formula & case & functional & remark & initial-state Ga 1s binding energy relative to the average for gallium in the defect-free film [eV] & initial-state Ga 1s core-level binding energy shift relative to the same atom in the defect-free structure [eV] \\
\hline
a-InGaZnO$_4$ (low density, 5.24 g/cc) & Ga atom (bonded to 4 O; 2.84 Å from the defect) at an O vacancy (charge +2; the missing O was bonded to 1 In, 1 Ga and 1 Zn; nearest metals In at 2.5 Å, Zn at 2.7 Å, Ga at 2.8 Å, Zn at 3.0 Å and In at 3.1 Å) & DFT (r2SCAN) & not checked against measurements; a learned potential made the glass; without the cell's charged background, about 0.2 eV higher per unit of positive charge; with the core hole its sign may differ & 0.36 & 0.14 \\